Ni2Ge3O8 [C2/m], (001) surface, ending in half a plane of Ge over O, from the bulk band edges by HSE06 → electron affinity 3.39 eV
Ba4CaMg [P4/mmm], (101) surface, ending in Ba over Ba and CaMg by r2SCAN → surface energy 0.42 J/m²
CdZnSi2As4 [I-4, no. 82], (110) face, terminated by As over ZnSi, from the bulk band edges by HSE06 → electron affinity 3.78 eV
monoclinic hafnium oxide [P21/c, no. 14], complex formed by sulfur substituting for oxygen and carbon substituting for oxygen (SO–CO) by HSE06 (remark: the host may rearrange around C_O–S_O(+8); C_O–S_O(+8) may not be converged; the host may rearrange around C_O(+6); C_O(+6) may not be converged; a level of C_O–S_O may be missing) → binding energy (positive if they attract) (C_O(+6) + S_O(+2) → C_O–S_O(+8)) -1.04 eV